Relaxed structures from a DFT study of an interstitial O2 molecule in amorphous In-Ga oxide (In:Ga = 1:5)

They can include metastable forms and reference structures, such as a clean host or a free molecule. Learned potentials proposed many of the starting structures, and made any amorphous part.

A periodic cell (Ga60In12O110, charge -2), relaxed in HSE06:
182
Lattice="12.9808 0 0 0 12.9808 0 0 0 12.9808" pbc="T T T"
O 6.219 9.89 0.105
Ga 1.046 10.455 0.06
O 12.534 11.58 0.141
O 10.611 8.214 0.454
O 1.628 0.191 0.61
O 8.513 0.644 0.704
O 2.563 7.382 0.748
Ga 0.737 7.647 0.698
O 2.292 11.896 0.696
O 4.565 2.17 0.771
O 12.006 4.541 0.76
O 12.926 1.899 0.946
O 1.992 3.451 0.955
Ga 5.794 6.46 1.148
O 9.216 10.785 1.053
O 7.733 3.776 1.206
Ga 12.809 0.023 1.336
Ga 3.825 3.758 1.397
In 10.896 6.312 1.453
In 10.94 2.713 1.595
O 5.041 8.043 1.728
O 1.206 9.479 1.699
Ga 5.123 0.472 1.753
Ga 7.831 2.003 1.754
Ga 10.213 9.4 1.794
Ga 9.52 12.459 1.831
O 11.058 0.452 1.935
Ga 5.662 9.881 1.895
O 7.423 6.367 2.007
O 4.769 5.257 2.126
O 12.811 6.912 2.111
Ga 3.199 8.397 2.188
O 3.808 10.158 2.213
O 6.011 11.781 2.232
Ga 0.747 3.261 2.389
O 10.02 4.782 2.526
Ga 2.591 11.563 2.646
O 3.64 0.121 2.805
O 6.426 1.423 2.753
Ga 8.089 4.784 2.851
O 0.581 12.256 2.869
O 9.169 2.353 2.988
O 9.839 7.958 2.995
O 11.089 10.504 2.954
O 12.033 2.998 3.326
O 3.545 3.262 3.293
O 6.977 9.63 3.312
O 1.144 4.824 3.44
O 1.291 1.868 3.519
In 0.096 10.197 3.475
O 8.726 12.148 3.508
In 7.742 7.675 3.646
Ga 0.826 6.812 3.743
O 2.531 7.587 3.722
Ga 7.019 11.495 3.713
O 6.564 4.007 3.843
Ga 3.046 1.506 3.922
Ga 5.229 5.311 3.926
O 2.026 10.55 4.183
In 12.725 0.717 4.345
In 11.112 4.526 4.35
O 12.686 8.307 4.343
O 8.466 5.785 4.37
Ga 6.324 2.301 4.474
O 5.889 6.949 4.469
Ga 2.497 4.241 4.564
Ga 10.898 8.025 4.583
Ga 9.414 1.869 4.743
O 10.71 0.644 4.944
In 10.224 11.486 4.854
O 4.729 1.518 4.972
O 2.695 0.075 5.229
O 3.846 5.362 5.166
O 12.316 11.567 5.226
O 6.251 12.119 5.317
O 7.754 1.581 5.439
O 10.961 6.34 5.37
O 10.059 9.407 5.434
O 9.724 3.567 5.62
O 1.164 6.196 5.56
Ga 4.485 12.65 5.658
O 2.511 2.937 5.918
In 2.992 7.247 5.895
O 8.043 7.761 5.995
Ga 2.236 10.535 5.976
O 12.229 3.968 6.219
O 0.336 1.161 6.309
In 8.93 5.796 6.338
Ga 6.245 7.253 6.256
O 4.003 10.888 6.266
O 6.005 3.079 6.55
O 1.677 8.861 6.584
Ga 8.589 9.434 6.614
O 8.867 11.36 6.582
Ga 4.196 2.587 6.665
Ga 0.036 5.545 6.808
O 4.724 8.102 6.771
Ga 1.994 0.48 6.913
O 6.77 9.845 6.941
Ga 7.055 11.744 7.024
Ga 12.587 11.657 7.028
O 6.874 5.775 7.189
O 1.426 11.692 7.228
O 4.075 0.74 7.327
Ga 7.541 2.033 7.288
Ga 0.538 2.724 7.318
Ga 10.63 3.435 7.319
Ga 4.925 9.833 7.545
O 9.44 1.991 7.681
Ga 0.239 8.528 7.71
O 12.076 9.948 7.664
O 1.063 4.417 7.945
O 12.328 6.853 7.9
O 7.062 0.399 8.028
O 10.122 5.148 8.003
O 2.774 6.636 8.047
O 4.13 3.888 8.072
Ga 5.942 4.45 8.063
O 11.415 12.507 8.136
O 1.732 1.612 8.423
O 11.959 2.624 8.414
O 9.161 9.157 8.392
O 5.584 11.407 8.383
Ga 2.678 4.891 8.624
O 7.195 3.227 8.74
Ga 10.238 0.785 8.822
In 10.409 10.755 8.79
O 3.526 9.527 8.9
Ga 4.599 12.851 8.882
Ga 11.168 6.129 9.298
Ga 2.774 7.903 9.346
O 0.954 8.447 9.434
O 9.128 12.354 9.436
O 2.94 12.384 9.578
O 5.677 5.308 9.815
Ga 8.172 8.498 9.759
Ga 7.325 12.957 9.906
O 6.44 8.076 9.995
Ga 1.762 0.754 10.069
Ga 11.971 2.864 10.244
O 5.461 0.484 10.335
O 8.757 6.783 10.267
Ga 2.932 10.681 10.274
O 10.541 1.747 10.392
O 2.777 4.932 10.438
Ga 7.05 2.976 10.527
O 11.669 4.757 10.473
O 11.333 7.576 10.49
O 11.605 10.501 10.517
O 0.098 0.453 10.696
Ga 12.717 8.977 10.728
Ga 7.033 6.179 10.753
O 7.91 1.431 10.971
Ga 4.462 4.512 11.004
O 3.43 7.579 11.044
O 5.317 2.92 11.142
O 7.24 11.568 11.146
O 1.387 10.578 11.187
O 7.724 4.457 11.342
O 9.005 9.143 11.282
O 4.394 10.438 11.335
O 2.725 1.602 11.449
Ga 12.107 12.081 11.395
O 0.365 3.108 11.456
In 5.252 8.543 11.669
Ga 9.92 7.546 11.77
Ga 9.493 1.247 11.941
Ga 4.553 1.423 11.951
In 9.004 11.013 12.016
O 10.348 12.579 11.957
Ga 12.735 4.762 12.097
O 0.838 6.211 12.247
Ga 2.688 6.24 12.162
Ga 5.71 11.415 12.155
O 6.173 6.763 12.34
O 0.099 8.85 12.484
Ga 1.422 2.113 12.731
O 3.981 5.011 12.717
O 9.682 5.946 12.745
O 9.91 2.85 12.774
Ga 8.82 4.357 12.777
O 5.14 12.925 12.931
